{"compound": "Sn2SeS", "space_group": "C2/m, #12", "method": "rVV10", "computed band gap [eV]": 0.00}
{"compound": "L12 TiPt3", "space_group": "Pm-3m, #221", "method": "r2SCAN meta-GGA", "lowest optical phonon at the zone centre (negative if imaginary) [cm⁻¹]": 101.8}
{"compound": "BaCaSr4In2O2", "space_group": "I4/mmm, #139", "method": "r2SCAN meta-GGA", "density of states within about 0.4 eV of the Fermi level [states/eV per atom]": 0.604, "highest zone-centre vibration of the computed cell [cm⁻¹]": 302.7}
{"compound": "SrCu3Si2", "space_group": "P6/mmm, #191", "method": "optB88-vdW", "energy of formation [eV per atom]": -0.14}
{"compound": "Cu2In", "space_group": "Cmcm, #63", "system": "+0.5% biaxial strain parallel to (001)", "method": "CHGNet 0.3.0 (machine-learned potential)", "energy relative to the unstrained cell [meV/atom]": 0.168, "mean in-plane stress, positive in tension [GPa]": 0.306}
{"compound": "Sr2AuZn", "space_group": "Amm2, #38", "method": "HSE06 hybrid DFT", "remark": "doubtful: it includes the strain energy of another functional's geometry", "energy of formation [eV per atom]": -0.45}
{"compound": "Pd2GeSi", "space_group": "Pmc21, #26", "system": "at the lattice parameters of Ni2GeSi", "method": "HSE12+SOC", "density of states within about 0.2 eV of the Fermi level [states/eV per atom]": 0.181}
{"compound": "In4HgSeTe2", "space_group": "P2/m, #10", "system": "4 GPa", "method": "DFT (PBEsol)", "density of states within about 0.2 eV of the Fermi level [states/eV per atom]": 0.357}